Formula & Space group & System & Functional & Remark & Result \\
\hline
decomposition SiHF$_{3}$* → SiF$_{3}$* + H* over Si-terminated IrSi(011), indexed with b < a < c & - & - & harmonic transition-state theory on r2SCAN+rVV10//rev-vdW-DF2 & the same calculation in rev-vdW-DF2 missed its lab check on barriers & lg(k$_{fwd}$/s⁻¹) at 200 °C 11.5; lg(k$_{fwd}$/s⁻¹) at 300 °C 11.5; lg(k$_{fwd}$/s⁻¹) at 400 °C 11.5; log10 k$_{b}$ (s⁻¹ per site, unit coverages) at 300 °C -1.7; log₁₀ of the surface reaction probability per collision from the gas phase at 300 °C -1.1 \\
theta-Al2O3 & C2/m & As migration by the interstitial mechanism, path: the lowest for long-range travel along one line, charge -1 & r2SCAN meta-GGA & not checked against measurements & E$_{m}$ 0.26 eV \\
MgAl$_{2}$O$_{4}$ (amorphous) & - & reaction Al-O + H2O → Al-OH + H-O of one molecule with one Al-O bond, precursor complex for attack at the Al of one AlO4 unit, on a typical 1.78 Å bond whose leaving O is shared by 3 Al at 112° and 117° to it & r2SCAN+rVV10 & a learned potential made the glass; other bonds change too & Al–O distance (attacked atom to leaving atom) 1.77 Å; r(Al_attacked–O_molecule) 2.86 Å; interatomic distance between the reacting molecule's O and the migrating H 0.98 Å; r(leaving O···transferred H) 2.99 Å \\
HfZrO4 & Pc & interstitial O next to interstitial O, polar orthorhombic phase, Hf and Zr in alternate (001) planes, charge +1, spin 1/2, about C1 symmetry, nucleus: Zr with 7 O at 2.04 to 2.25 Å, 2.18 Å from the atom with the most spin & PBEsol on HSE06 geometries & this charge is never the stable one; the isotropic part lacks core polarization & b(⁹¹Zr) (axial hf coupling, A∥ = a + 2b) -0.53 MHz \\